DFT results

CdScNpO₆ [P3̄1c] by DFT (r2SCAN) -> nearest-neighbour Np–O distance 2.01 Å, nearest-neighbour Sc–O distance 2.10 Å, nearest-neighbour Cd–O distance 2.34 Å
La₆PtAg [I4/mmm] by DFT (r2SCAN) -> nearest-neighbour La–Ag distance 3.22 Å, nearest-neighbour La–Pt distance 3.22 Å, nearest-neighbour spacing d(La–La) 3.55 Å
La₃FeC₄ [C2/m] by DFT (r2SCAN) -> nearest-neighbour spacing d(C–C) 1.34 Å, nearest-neighbour Fe–C distance 1.82 Å, nearest-neighbour La–C distance 2.62 Å
Ta2NbRu3 [P4/mmm] by DFT (r2SCAN) -> nearest-neighbour Ta–Ru distance 2.63 Å, nearest-neighbour Nb–Ru distance 2.89 Å
Si₃CCl₈ [P1̄] by r2SCAN+rVV10 -> nearest-neighbour Si–C distance 1.91 Å, nearest-neighbour Si–Cl distance 2.02 Å
Sr₆Al₇O₁₆F [I4̄2d] by DFT (r2SCAN) -> nearest-neighbour Al–O distance 1.72 Å, nearest-neighbour Sr–O distance 2.44 Å, nearest-neighbour Sr–F distance 2.45 Å
Ba6Bi2PSe [P21/c] by r2SCAN+rVV10 -> nearest-neighbour Ba–P distance 3.11 Å, nearest-neighbour Ba–Se distance 3.21 Å, nearest-neighbour Ba–Bi distance 3.55 Å
Nb5Mo4 [I4/mmm] by DFT (r2SCAN) -> nearest-neighbour spacing d(Mo–Mo) 2.76 Å, nearest-neighbour Nb–Mo distance 2.76 Å
Ag₅Cl₅F₂ [C2/m] by DFT (r2SCAN) -> nearest-neighbour Ag–F distance 2.30 Å, nearest-neighbour Ag–Cl distance 2.50 Å
CeAg₂Br₈ [C2/m] by r2SCAN+rVV10 -> nearest-neighbour spacing d(Br–Br) 2.35 Å, nearest-neighbour Ag–Br distance 2.61 Å, nearest-neighbour Ce–Br distance 2.79 Å
Zr₃RhSe [Cmcm] by DFT (r2SCAN) -> nearest-neighbour Zr–Se distance 2.61 Å, nearest-neighbour Zr–Rh distance 2.69 Å
TaNbFe4 [F-43m] by DFT (r2SCAN) -> nearest-neighbour spacing d(Fe–Fe) 2.43 Å, nearest-neighbour Nb–Fe distance 2.85 Å, nearest-neighbour Ta–Fe distance 2.85 Å